Simulation summary

crystal  symmetry  system  theory  CBM depth below vacuum [eV]  observed
wurtzite ZnSe  P63mc  (10-10) surface, 13.8 Å film  GGA-PBEsol  4.0  ZnSe (F-43m): electron affinity 4.09 eV (300 K)